According to r²SCAN, YAu2 [Cmcm, orthorhombic] has an unscreened free-carrier plasma energy ħω_p of 4.66 eV, a minimum Drude plasma frequency over polarization directions of 3.69 eV, a lowest-energy plasmon of 11.69 eV, a −ε′/ε″ (633 nm) of 1.1, a solar absorptivity of the opaque material of 34 % and a T_vis of a 10 nm film of 42 %.